DFT results

first intermediate in the aqueous cleavage of the Zr-O bond of ZrF3-OSi(OH)3 (a cluster model of a silicate of Zr) by F⁻, 3 further explicit waters, etchant at 1 mol/L, a path on which the metal first binds the new group; at this point: with the bond whole and a new group other than water on the metal by ωB97M-V/SMD//B3LYP-D4 => Zr-O Wiberg bond order (bond to the leaving group) 0.71, intrinsic atomic orbital charge on the central Zr 1.84 e, intrinsic atomic orbital charge on the leaving O -0.98 e
a-In-Sn-O (In:Sn = 9:1) containing an H_i defect, H attached to both Sn (1.81 Å) and In (1.99 Å), 2.50 Å from the closest O, charge state q = -1 by r²SCAN (remark: a learned potential made the glass; this method's wavenumbers just missed their lab check) => highest harmonic wavenumber of H 1623 cm-1, Bader charge of H -0.42 e
amorphous HfO2/amorphous InGa3Zn2O8 heterostructure, Ga atom (bonded to 3 O at 1.81 to 1.91 Å and 1 Ga at 2.44 Å; 2.2 Å from the defect's centre; 6.6 Å into the amorphous InGa3Zn2O8 from the other interface) at an O vacancy with added 2 H (charge +2; 5.9 Å into the amorphous InGa3Zn2O8 from the interface) in a stack by r²SCAN ΔSCF on HSE06 geometries (remark: atoms' shifts narrowly missed their lab check; one small model of the interface; includes a wider rearrangement of the stack; atoms move off their sites; the passivant doesn't stay bonded at the defect) => core-level Ga 2p binding-energy shift (relative to the mean line inside the amorphous InGa3Zn2O8 without the defect) -0.24 eV
amorphous Ga-Zn oxide (Ga:Zn = 1:5), Zn atom (bonded to 4 O; 3.90 Å from the defect) at an O vacancy holding one H (charge +1; as H on metal; the missing O was bonded to 1 Ga and 3 Zn; nearest metals Zn at 1.9 Å, Ga at 2.0 Å, Zn at 2.0 Å, Zn at 2.4 Å and Zn at 3.1 Å) by HSE06 on r²SCAN geometries (remark: such values missed their lab check; a learned potential made the glass) => quadrupole coupling C_Q of ⁶⁷Zn 21.7 MHz
amorphous In-Zn oxide (In:Zn = 1:5), Zn atom (with a share of the trapped electrons; neighbours O at 1.93, 2.05 and 2.25 Å; nearest metal Zn at 2.44 Å; 1.53 Å from the defect) at an O vacancy (charge 0; the missing O was bonded to 1 In and 3 Zn; nearest metals Zn at 1.5 Å, Zn at 2.0 Å, Zn at 2.4 Å, In at 2.5 Å and Zn at 3.1 Å) by HSE06 on r²SCAN geometries (remark: such values missed their lab check; a learned potential made the glass; the sign means little, as η is near 1) => quadrupole coupling C_Q of ⁶⁷Zn 24.3 MHz, field-gradient asymmetry η 0.99
wurtzite zinc(II) oxide, vanadium dopant on a zinc site, net spin moment: 1 μB for charge +2, 2 μB for charge +1 by r²SCAN + one-dimensional multiphonon theory with HSE06 coupling (remark: from an extrapolated curve; other routes probably dominate; such values missed their lab check badly, and real capture can be far faster) => direct multiphonon capture cross-section at 300 K (electron capture at charge +2) 3.8e-17 cm²
diamond (carbon), Co_C, charge -1, spin 1, about C3v symmetry, nucleus: C with 4 C at 1.53 to 1.55 Å, 3.86 Å from the atom with the most spin, mean of 3 alike by PBEsol on HSE06 geometries => isotropic ¹³C hyperfine coupling a 5.36 MHz, axial ¹³C hyperfine coupling b (A∥ = a + 2b) 0.75 MHz, net spin on the atom (in its Voronoi cell) 0.010 electrons
Si–Ge bond oxidation by aqueous H2O2/HF in the SiH3-GeH3 cluster model of SiGe, multi-step oxidation pathway, 3 extra explicit waters, 1 mol L⁻¹ pre-associated etchant by ωB97M-V/SMD//B3LYP-D4 (remark: this method missed its lab check) => Gibbs energy of the reactant complex relative to the separated reactants (25 °C) 23.8 kJ/mol, Gibbs energy of the intermediate relative to the separated reactants (adduct, 25 °C) 106.6 kJ/mol, Gibbs energy of the second transition state relative to the separated reactants (Ge-O forms, Si-Ge breaks, O-O breaks and 2 H transfers, 25 °C) 130.7 kJ/mol, Gibbs energy of the product complex relative to the separated reactants (25 °C) -410.6 kJ/mol
gas-phase addition WO2Cl2 + SiH3N(CH3)2 → WO(N(CH3)2)(SiH3O)Cl2 by PBE0-D3(BJ)//ωB97X-D3(BJ) (remark: not checked against measurements) => activation enthalpy at 298 K (from separated reactants, singlet path) -18.5 kJ/mol
exchange reaction HfCl4(g) + SiF4(g) → HfCl3F(g) + SiClF3(g) by r²SCAN-D4//ωB97X-D3(BJ) (remark: not checked against measurements) => reaction enthalpy at 298 K 30.9 kJ/mol
otherwise bare AlAs(110), reaction Al(CH3)2* → AlCH3* + CH3* (decomposition of an adsorbed fragment; the group's CH3 moves to a surface Al atom that is bonded to its site, and its Al atom bonds to a surface As atom that is two bonds from its site) at two bonded surface atoms (Al-CH3 and As-Al(CH3)2), 1.36 nm² surface cell by HSE06-D3(BJ)//r²SCAN+rVV10 (remark: r2SCAN+rVV10 missed its lab check on barriers; the surface rearranged as it relaxed) => activation barrier (largest rise from a minimum to a saddle) 0.37 eV, reverse barrier 0.38 eV
BN [F-43m], vanadium (V, which isn't a vacancy) on B's site, charge 0, spin 1, about Td symmetry, nucleus: V with 4 N at 1.83 Å, part of the defect and with the most spin by DD-PBE0 on HSE06 geometries => net spin on the atom (in its Voronoi cell) 1.787 electrons